First-principles data

O vacancy (V_O) in an MIM stack of monoclinic HfO2(010) with TiN(001) electrodes, 7.5 more O atoms/nm², N = 9.4×10¹³ cm⁻², m-HfO2 site coordinated to 4 Hf, 4.5 Å from the electrode's outermost plane at interface 2 by HSE06 (remark: one site in one model; includes a wider rearrangement of the stack; only its sign was checked against measurements) => electron barrier shift (positive for an increase in effective work function) -0.58 eV